amorphous oxide of In and Ga in the atomic ratio 1:1, O atom (bonded to 1 In and 2 Ga; 2.65 Å from the defect) at an O vacancy holding one H (charge -1; as H on metal; the missing O was bonded to 3 In and 1 Ga; nearest metals In at 1.6 Å, Ga at 1.7 Å, In at 2.4 Å, In at 2.4 Å and Ga at 3.6 Å)
functional: HSE06 on r2SCAN geometries
remark: such values missed their lab check; a learned potential made the glass; metals trap two of the electrons, and in HSE06 such forms are almost never as stable as charge +1
¹⁷O quadrupole coupling C_Q (eQV_zz/h): 5.21 MHz

reaction HCHO* → HCO* + H* on Ru(0001) precovered with 1.3 DMPD per nm², 1.59 nm² cell, dmpd: 2,4-dimethylpentadienyl
functional: RPBE//rev-vdW-DF2
remark: an adsorbed state may be short-lived
reverse barrier height, Eb,rev, from products at infinite separation on the surface: 0.68 eV

monoclinic hafnia, Mg-Mg pair (Mg_Hf–Mg_Hf), global-minimum configuration found for each charge state
functional: r2SCAN meta-GGA
remark: not checked against measurements
relaxation volume in charge state -2 with the Fermi level at the valence band maximum: 1.5 Å³
relaxation volume ΔV_rel of the -2 charge state, Fermi energy at the conduction band edge: -0.2 Å³
strain derivative of the defect formation energy, dE_f/dε, for biaxial tension in the (001) plane, q = -2, EF at the VBM: -31 meV/%
dE^f/dε under [100] uniaxial tension, charge state -2, EF = EV: -105 meV/%

HfZrO4 [Pc], Al on Hf's site next to La on Zr's site, polar orthorhombic phase, Hf and Zr in alternate (001) planes, charge -1, spin 1/2, about C1 symmetry
functional: DD-PBE0 on HSE06 geometries
remark: this charge is never the stable one
total aluminum spin population: -0.01 electrons
total hafnium spin population: 0.00 electrons
total lanthanum spin population: 0.01 electrons
total oxygen spin population: 1.02 electrons
total zirconium spin population: -0.02 electrons

otherwise uncovered GaN(11-20), reaction N2H4(g) + H* → N2H3* + H2(g) (exchange with a surface group; the molecule's H atom bonds to the surface group's H atom, and the rest of the molecule stays on the surface) at a surface Ga atom, simulation box cross-sectional area: 1.14 nm2
functional: r2SCAN+rVV10
remark: its k-points omit Γ, so the gap may be too wide
lowest unoccupied energy level of the product slab with respect to vacuum, without any gaseous by-product: -2.71 eV

hydroxylated α-cristobalite SiO2(101) (single silanols, 4.9 OH/nm²), band of the rock of CH3 bonded to Si (the highest in wavenumber of 3 such; 3 modes per cell) at the reacting site before the step O-SiMe3* + SiH2Cl2 → O-SiH2Cl* + SiMe3Cl (earlier: SiMe3(NMe2) binds at O-H and loses NMe2 as HNMe2), computational cell 1.6 nm² in area
functional: r2SCAN+rVV10
remark: such values missed their lab check in r2SCAN+rVV10
lower end of the band's harmonic frequency range: 852 cm⁻¹
ω_harm (highest mode of the band): 875 cm⁻¹
harmonic vibrational wavenumber for light polarised along the surface normal: 873 cm⁻¹
harmonic vibrational wavenumber for polarisation in the surface plane: 857 cm⁻¹

Mo* on Mo(321) in the presence of 16.2 preadsorbed O* per nm², slab area 1.11 × 10⁻¹⁴ cm² per cell
functional: rev-vdW-DF2
shortest adsorbate-surface Mo-Mo bond length: 2.37 Å

Ta at the Ru(0001)/bilayer graphene coincidence interface, 1 solute atom/0.82 nm², supercell matching 13:16 surface cells, rotation θ = 13.9°, ε(graphene) = -1%, -1%
functional: r2SCAN+rVV10
remark: the same calculation in r2SCAN missed its lab check; an idealized interface, with no sites tried inside the graphene
Rice-Wang ΔW_sep per solute, solute retained on the cleaved Ru surface (< 0 embrittling): 0.08 eV
work of separation with solute minus that without, per area (solute on the Ru side of the fracture): 0.02 J m⁻²

gallium(III) phosphide (GaP), N-vacancy pair (N_P–V_P), charge 0, spin 1/2, about C1 symmetry, nucleus: N with 4 Ga at 2.03 to 2.06 Å, part of the defect, 2.06 Å from the atom with the most spin
functional: r2SCAN on HSE06 geometries
remark: this charge is never the stable one; in a test radical the isotropic part was over 25% off the all-electron value
¹⁴N Fermi contact hyperfine constant: 38.2 MHz
dipolar hyperfine coupling T of ¹⁴N (A∥ = A_iso + 2T): 3.16 MHz

the aqueous cleavage of the W-O bond of WO2(OH)-OWO2OH (a cluster model of WO3) by water (helped by NH3), 3 further explicit waters, etchant at 1 mol/L, hydrolysis
functional: ωB97M-V/SMD//B3LYP-D4
remark: this method missed its lab check; the vibrations don't confirm a saddle; the metal has fewer neighbors than in many solids, so may react far more easily than its film; the metal may hold too few waters; ωB97M-V's barriers on metals are below measured ones; forms with a further bridge, which can be much lower, were left out
gas-phase electronic contribution to the activation free energy at 25 °C: 97.2 kJ mol⁻¹
continuum solvation contribution to the Gibbs energy of activation at 25 °C: -50.1 kJ mol⁻¹
ZPE part of the Gibbs barrier (25 °C): -4.3 kJ mol⁻¹
thermal enthalpy term in the activation free energy at 25 °C: -1.7 kJ mol⁻¹
−TΔS‡ at 25 °C: 3.1 kJ mol⁻¹

N on Si's site near the interface of SiO2 on the polar faces of 4H-SiC, 0.6 Å into the 4H-SiC from interface 2, the C face, (000-1), of 4H-SiC against SiO2, at a site bonded to 4 C
functional: HSE06 hybrid DFT
remark: one site in one model; this method missed its lab check
isotropic C-13 hyperfine coupling of the atom with the largest spin density, charge state 0: 116.9 MHz

2×1-reconstructed, hydrogen-passivated silicon (001) surface under −3.0% epitaxial strain, neutral In atom on Si's site, simulation box cross-sectional area: 2.22 nm2
functional: r2SCAN+rVV10
remark: its k-points omit Γ, so the gap may be too wide
vacuum-aligned HOMO energy of the slab with In in the top atomic layer: -4.92 eV
LUMO level of the slab with In in atomic layer 1 (vacuum level = 0): -4.63 eV
highest occupied level of the slab with In in the second atomic layer, relative to vacuum: -4.83 eV
E_LUMO of the slab with In in the second atomic layer, referenced to the vacuum level: -4.68 eV

anatase TiO2 [I41/amd], vanadium (V, which isn't a vacancy) on Ti's site, net spin 0 μB at charge +1 and 1 μB at charge 0
functional: DD-r2SCAN
remark: such values missed their lab check
vertical emission energy for radiative electron capture at charge state +1: 0.66 eV
vertical electron photoionization energy of the defect in charge state 0: 2.69 eV

4H-polytype SiC(0001) with every topmost Si atom bearing one OH, ordered monolayer of the silanetriol C10H7F17O3Si (O-H* + R-Si(OH)3 → O-Si(OH)2R* + H2O, R = 1H,1H,2H,2H-perfluorodecyl)
functional: rev-vdW-DF2
remark: this kind of calculation missed its lab check; on the hexagonally stacked one of this polytype's two terraces; the silanes aren't cross-linked; at one density or more, the reference surface relaxed to a lower form
packing density with the lowest energy per molecule among 2.44, 3.05 and 3.49: 2.44 molecules/nm²

aluminum arsenide (AlAs), Te substitutional on As (Te_As), charge +1, atom: Al with 3 As at 2.43 Å and 1 Te at 2.69 Å, 2.7 Å from the defect
functional: r2SCAN ΔSCF
remark: such values missed their lab check, which had only other elements; one k-point can split like atoms by about 0.3 eV
Al 2p core-level shift (CLS) referenced to the ideal bulk crystal: 0.57 eV
initial-state component of the aluminum 2p XPS chemical shift, referenced to the defect-free host: 0.57 eV
core-hole screening component of the aluminum 2p XPS chemical shift vs. the defect-free crystal: 0.00 eV

monoclinic ZrO2, space group P21/c, on a (011) polar-phase template at +2% epitaxial strain, each phase in its own minimum-energy orientation
functional: HSE06 on r2SCAN+rVV10 geometries
remark: not checked against measurements
energy relative to the polar orthorhombic Pca2_1 film: 28.0 meV per formula unit